Task: estimate the harmonic transition-state theory on RPBE//rev-vdW-DF2 result for the dissociation of adsorbed HfNBr₃ into adsorbed HfBr₃ and N on Hf/N-terminated HfN(100) (remark: no saddle, and the path may rise further).
Answer: log10 of the forward rate constant in s⁻¹ at 200 °C -19.0, log10 of the forward rate constant in s⁻¹ at 300 °C -13.5, log10 of the forward rate constant in s⁻¹ at 400 °C -9.6 and 300 °C reverse rate constant per site at unit coverages, log10(k/s⁻¹) 10.7

Task: estimate the r2SCAN on r2SCAN+rVV10 geometries result for an O atom (in C5H7CuO2; bonded to C and Cu; one of 2 alike) of the adsorbed product of the step Si-H* + Cu(acac)2 → Si-Cu(acac)* + Hacac on (2×1)-reconstructed Si(100) surface with each dimer atom capped by one H (coverage 0.85 per nm²) (remark: the product may have lower forms).
Answer: initial-state Bader charge of O (no core hole) -1.18 e, Bader charge on core-ionised O, counting the hole's positive charge -0.73 e and adsorbate Bader electron gain in the core-hole state (overstates charge transfer) 0.30

Task: estimate the rev-vdW-DF2//r2SCAN+rVV10 result for the reaction Co* + 2 H(Me2amd)(g) → Co vacancy holding 2 H + Co(Me2amd)2(g) (Me2amd = N,N'-dimethylacetamidinate) at a top Co atom (originally bonded to 5 O) on pristine CoO(100) surface (1.42 nm² cell) (remark: r2SCAN+rVV10 missed its lab check on which materials etch; a structure isn't fully relaxed; another spin state is close in energy; its electronic state is in doubt).
Answer: overall reaction energy per removed atom -0.47 eV

Task: estimate the r2SCAN+rVV10 result for initially bare bixbyite Y2O3(111), after replacing 0.5 O per nm² by 2 Br each (1.94 nm² cell).
Answer: valence-band maximum (VBM) of the upper half-slab on the absolute vacuum scale -6.19 eV and conduction band minimum of the slab's upper half relative to vacuum -2.30 eV

Task: estimate the rev-vdW-DF2 result for Al(CH₃CH(CH₂)CH₃)2Cl/RuAl(110) (Al/Ru termination) (remark: this method missed its lab check on binding energies).
Answer: adsorption Gibbs free energy ΔG_ads(T, p) at T = 200 °C and p = 10 Pa, harmonic approximation -1.11 eV, adsorption Gibbs free energy ΔG_ads(T, p) at T = 300 °C and p = 10 Pa, harmonic approximation -0.79 eV and adsorption Gibbs free energy ΔG_ads(T, p) at T = 400 °C and p = 10 Pa, harmonic approximation -0.47 eV

Q: What does PBE0-D3(BJ)/SMD//B3LYP-D4 give for the cleavage by aqueous HCl of the Ti–N bond in a Ti(OH)₃-NHTi(OH)₃ cluster modeling the oxidized surface of titanium nitride (3 further explicit waters, etchant at 1 mol/L, its parts already together, a path on which the metal first binds the new group) (remark: this method missed its lab check; the change with temperature is unreliable; rough, as its top isn't a saddle; the metal has fewer neighbors than in many solids, so may react far more easily than its film; the metal may hold too few waters; ωB97M-V's barriers on metals are below measured ones; forms with a further bridge, which can be much lower, were left out)?
A: The log10(k_Eyring/s⁻¹) per bond at 80 °C with 1 mol/L pre-associated etchant is 10.0.

Task: estimate the HISS result for a Ga vacancy with added 3 H near the interface of Al₂SiO₅ on GaN(0001) (3.5 Å into the GaN from interface 1, the Ga face, (0001), of GaN against Al2SiO5) (remark: one site in one model; the defect moves or rebonds away from this site; includes a wider rearrangement of the stack; not checked against measurements).
Answer: final-minus-initial energy of the passivation reaction, exchanging atoms with molecular H₂, at E_F = E_v + E_g/2 of GaN -6.75 eV

Task: estimate the r2SCAN+rVV10 result for the band of the Si-O stretch of OH bonded to Hf and Si (one mode per cell) at the reacting site after the step O-HfCl2(OH)* + H2O → O-HfCl(OH)2* + HCl (earlier: HfCl4 binds at O-H and loses Cl as HCl, then H2O replaces the grafted group's Cl with OH, releasing HCl) on α-cristobalite SiO2(101) with 4.9 single silanols per nm² (1.6 nm² cell) (remark: not checked against measurements; the product may have lower forms).
Answer: IR intensity per cell from the dynamic dipole normal to the surface 19 km/mol